At the r²SCAN ΔSCF on HSE06 geometries level, a Hf atom (bonded to 6 O at 1.95 to 2.32 Å; 2.7 Å from the defect's centre; 1.3 Å into the orthorhombic Hf0.5Zr0.5O2 from the interface) at an O vacancy (charge +2; 3.0 Å into the orthorhombic Hf0.5Zr0.5O2 from the interface) in a stack of o-Hf0.5Zr0.5O2(100) on a-SiO2 (remark: atoms' shifts narrowly missed their lab check; one small model of the interface; the alloy is an ordered stand-in; the frozen core made Hf's shifts 21% too large in test molecules) shows a core-level Hf 4f binding-energy shift (relative to the mean line inside the orthorhombic Hf0.5Zr0.5O2 without the defect) of 0.18 eV.
At the r²SCAN level, B diffusion along the symmetric tilt grain boundary of hcp Ru with boundary plane (11-24) and tilt axis [1-100] (remark: this method missed its lab check) shows an activation energy including any defect formation (along [1-100]) of 2.54 eV, an activation energy including any defect formation (along [22-4-3]) of 2.06 eV, an activation energy in the easiest direction minus the bulk's of 0.30 eV and an activation energy in the easiest direction minus the bulk's, plus the segregation energy of -2.01 eV.
According to r²SCAN-D4//ωB97X-D3(BJ), the gas-phase dissociative electron attachment e⁻ + Hf(SiH3)(NMe2)3 → Hf(SiH3)(NMe2)2 + NMe2⁻ (remark: not checked against measurements) has a thermochemical threshold energy at 0 K of 3.74 eV.
According to r²SCAN, Zr on Sc's site next to a vacancy of O in cubic Sc2O3 (Ia-3) (charge -1, on the Sc site with 6 O at 2.08 to 2.16 Å) (remark: the vacancy's electrons may be shared out unevenly) has a Bader charge of Sc (one atom 3.6 Å from the defect's centre, the lower in value of 2 sorts there) of 1.96 e, a Bader charge of Sc (one atom 3.6 Å from the defect's centre, the higher in value of 2 sorts there) of 2.06 e, a Bader charge of O (one atom 3.7 Å from the defect's centre) of -1.38 e, a Bader charge of O (one atom 4.8 Å from the defect's centre) of -1.38 e and a Bader charge of O (one atom 5.6 Å from the defect's centre) of -1.38 e.
According to PBE0-D3(BJ)/SMD//B3LYP-D4, Ge(OH)3–SiH3 + H2O (aqueous Ge–Si cleavage assisted by H3PO4, SiGe cluster model) (with 3 extra explicit water molecules and 1 M etchant, via an associative route other than the lowest route identified) (remark: this method missed its lab check; ωB97M-V's barriers for Ge and SiGe are far above those from measured etch rates) has a Gibbs energy barrier at 25 °C (largest rise from the reactants or any minimum reached first) of 168.9 kJ/mol.
At the rev-vdW-DF2 level, an ordered monolayer of the thiol C10H5F17S (R-SH → RS* + ½ H2, R = 1H,1H,2H,2H-perfluorodecyl) on bare Ti(0001) (3.37 molecules per nm², 1 per cell) (remark: not checked against measurements; r2SCAN+rVV10's magnetism here may be an artefact) shows a work function of the uncoated surface of 4.58 eV.
At the HSE06 on r²SCAN+rVV10 geometries level, sulfur-substituted Zn0.67Mg0.33O in the wurtzite structure at an anion-site concentration of 8.33% (no applied stress, one quasirandom Zn32Mg16O44S4 supercell, single-domain homogeneous reversal by way of the h-BN-type structure) (remark: not checked against measurements) shows a switching barrier of 115.8 meV per formula unit.
According to rev-vdW-DF2, adsorbed Ti(CH3CH(CH2)O) on Ti5Si3(0001) with mixed Si/Ti termination has a Ti-O bond length within the adsorbate of 2.01 Å and a C-O bond length within the adsorbate of 1.45 Å.